Simulation summary

otherwise adsorbate-free Si(001)-2×1 at −3.0% in-plane strain, reaction H* + H* → H2(g) (recombinative desorption) at the two atoms of one dimer (Si-H and Si-H), 2.22 nm² surface cell; RPBE//r2SCAN+rVV10 (remark: r2SCAN+rVV10 missed its lab check on barriers); activation energy 2.29 eV; activation energy of the reverse reaction starting from the adsorbed products 0.68 eV
amorphous SiO2 with 4.1×10¹⁴ OH/cm², reaction OH* + iPrOH → OiPr* + H2O (iPrOH = isopropanol), 1.45 nm² supercell; r2SCAN+rVV10 (remark: this method missed its lab check on barriers; one patch of a glass that a learned potential made; the slab has a lower form); energy barrier with respect to the adsorbed state 1.44 eV; saddle-point energy relative to the isolated reactants 0.35 eV
β-Si3N4(0001) (NH2: 6.0 nm⁻², NH: 6.0 nm⁻²), etch step (*N)2SiF2 + HF(g) + MeOH(g) → (*N)SiF3 + *NH + CH3OH(g) (HF breaking the Si-N back bond, with MeOH as the proton's relay; once the site has reacted with 1 HF; the site also has a dative bond to *NH2), 1.50 nm² surface cell; r2SCAN+rVV10 (remark: this method missed its lab check on barriers; a lower adsorbed state, with the proton already passed, may exist; a lower path may exist); reaction barrier measured from the adsorbed initial state 1.09 eV
Si0.5Ge0.5(100)-(2×1), with one F on each dimer atom, etch step F2(g) → F (on a further Ge) + F (on its neighbour Si and the site's own Ge), with the surface's Si-Ge (the named bond) parted (the first reaction of F2 near the Ge-Si back bond of (*Si)2(*SiF)GeF), at a site where one Si atom starts bonded to Si at 2.35, Ge at 2.39, Ge at 2.40, Ge at 2.40 Å, 1.22 nm² cell; r2SCAN+rVV10 (remark: this method missed its lab check on barriers; another bond may react more easily; one random arrangement of the alloy); reaction barrier with respect to the adsorbed reactant 0.05 eV; ΔETS (relative to the separated reactants) -0.22 eV; reverse activation energy 4.84 eV; highest overall barrier between any state and a later state on the energy profile 0.05 eV
bare Ru(0001), reaction Co(C5H5)(CO)* → Co(C5H5)* + CO* (further dissociation; following CoCp(CO)2 → Co(C5H5)(CO)* + CO*; the grafted Co is bonded to three Ru of the surface), 1.01 nm² cell; r2SCAN+rVV10 (remark: not checked against measurements; a structure isn't fully relaxed); activation energy 0.40 eV; reverse activation energy 0.11 eV
amorphous ZrO2, reaction Zr-O + NH3 → Zr-NH2 + H-O of one molecule with one Zr-O bond, at the bond with the lowest transition state found; rev-vdW-DF2 on r2SCAN+rVV10 geometries (remark: barely checked against measurements; a learned potential made the glass; probably about 0.2 eV too low, to judge by coupled cluster on molecules; the search is unsure in glasses with a metal; the molecule may have easier ways to react; the attacked bond doesn't fully break; includes the molecule's move from another atom, where it may react more easily); activation energy Ea from the lowest-energy pre-reaction state at the bond 0.55 eV
a-HfO2 with 6.7 F/nm², ligand transfer F* + SiCl2(CH3)2 → Cl* + SiFCl(CH3)2, which hands Cl to a top Hf atom (originally bonded to 5 F and 1 O), 1.19 nm² surface cell; ωB97M-V//r2SCAN+rVV10 (remark: r2SCAN+rVV10 missed its lab check on barriers; a higher saddle may lie on the way; one patch of a glass that a learned potential made; the barrier may be largely the molecule's release from another site; the surface is metastable, as it has a lower form); reaction barrier with respect to the adsorbed reactant 1.15 eV; ΔETS (relative to the separated reactants) 0.09 eV; Ea,rev (from the adsorbed products) 0.99 eV; overall barrier height with desorption, max(Ej − Ei) for state j after state i 1.15 eV
clean InP(001)-2×4 with mixed dimers, reaction AsH3(g) → AsH2* + H* (dissociative adsorption; AsH2 goes to the In atom and H to the P atom) at the two atoms of one dimer (bare In and bare P), 2.77 nm² cell; r2SCAN+rVV10 (remark: this method missed its lab check on barriers); activation energy with respect to the adsorbed reactant 0.82 eV; energy of the transition state above the separated reactants 0.31 eV; reverse activation energy 1.36 eV
otherwise Cl-terminated Ge(001)-(2×1), reaction SiH2Cl2(g) → SiHCl2* + H* (dissociative adsorption) at the two atoms of one dimer (bare Ge and bare Ge), 2.56 nm² surface cell; HSE06-D3(BJ)//r2SCAN+rVV10 (remark: r2SCAN+rVV10 missed its lab check on barriers); activation energy with respect to the adsorbed reactant 0.86 eV; energy of the transition state above the separated reactants 0.01 eV; reverse activation energy 1.79 eV; energetic span δE, max(Ej − Ei) with state j after state i 0.86 eV
hydroxylated wz-ZnO(0001) slab with a bridging OH surface density of 5.6 nm⁻², reaction O-H* + RuO4 → O-RuO3(OH)*, 1.08 nm² supercell; rev-vdW-DF2//r2SCAN+rVV10 (remark: r2SCAN+rVV10 missed its lab check on barriers; a higher saddle may lie on the way; includes a rearrangement of the surface; the path was followed in a higher electronic state; the polar slab has an unscreened field); energy barrier with respect to the adsorbed state 0.38 eV